- orthorhombic TeSeBr (Cmcm, No. 63): r²SCAN+rVV10 enthalpy of formation -0.1 eV atom⁻¹
- trigonal cesium potassium thallium fluoride (Cs3KTl2F9) (P-3m1, No. 164): r2SCAN meta-GGA enthalpy of formation -2.5 eV atom⁻¹
- Pu2Br2Cl3 (C2/m): r²SCAN+U enthalpy of formation -2.3 eV atom⁻¹
- La2IrCuC (P4/mmm): r2SCAN meta-GGA enthalpy of formation -0.4 eV atom⁻¹
- Bi2CoGaO6 (Cm): r²SCAN+U enthalpy of formation -1.5 eV atom⁻¹
- Cs3SbS4·H2O (P21/c): r²SCAN+rVV10 enthalpy of formation -1.1 eV atom⁻¹
- C35H33NO4S (P1): r²SCAN+rVV10 enthalpy of formation -0.1 eV atom⁻¹
- orthorhombic praseodymium palladium silicide (PrPd2Si) (Pnma, No. 62): r2SCAN meta-GGA enthalpy of formation -0.9 eV atom⁻¹
- orthorhombic lanthanum copper germanide (La4CuGe8) (Pmm2, No. 25): r2SCAN meta-GGA enthalpy of formation -0.7 eV atom⁻¹
- CaCoPt2Si2 (Cmmm): r2SCAN meta-GGA enthalpy of formation -0.8 eV atom⁻¹
- tetragonal C16H40CuN14 (I4/m, No. 87): r²SCAN+rVV10 enthalpy of formation 0.0 eV atom⁻¹
- CoGa2I8 (C2/m): r²SCAN+U+rVV10 enthalpy of formation -0.5 eV atom⁻¹